Computed values

| Compound | Space group | Case | Functional | Density of states N(E) averaged over approximately E_F ± 0.4 eV [states/eV per atom] |
|---|---|---|---|---|
| intermetallic Ta3W2Mo | P4/mmm | - | GGA-PBEsol | 0.736 |
| indium telluride In3Te4 | R-3m | Hf incorporated on the In sublattice (site 2 of 2), 1/12 substitution | rVV10 | 0.343 |